DFT results

According to r²SCAN+rVV10, the reaction O-H* + Ru(C6H6)(chd) → O-Ru(chd)(C6H6·H)* (Ru(C6H6)(chd) = (benzene)(1,3-cyclohexadiene)ruthenium) on amorphous SiO<sub>2</sub> surface with an OH density of 4.1 nm⁻² (1.45 nm² supercell) (remark: one patch of a glass that a learned potential made; the slab has a lower form) has a d_H-C (new bond, product state) of 1.09 angstrom and a d_Ru-O (new bond, product state) of 2.17 angstrom.
At the r²SCAN+rVV10 level, the reaction PH2* → PH* + H* (decomposition of an adsorbed fragment; the group's H moves to a surface C atom that is bonded to its site) at two bonded surface atoms (Si-PH2 and bare C) on 4H-polytype SiC(11-20) otherwise covered by H (1.07 nm² surface cell) shows a r(H-C), bond formed, in the product geometry of 1.10 angstrom.